Simulation summary

crystal	system	method	remark	dopant or impurity segregation energy, bulk Mo substitutional site as zero (negative if trapped) [eV]
Cu solute at the Σ9(114)[1-10] STGB in bcc Mo	solute on the Mo site 1.3 Å away from the interface plane, boundary area of 0.84 nm² per solute atom	r2SCAN meta-GGA	this method missed its lab check	-0.61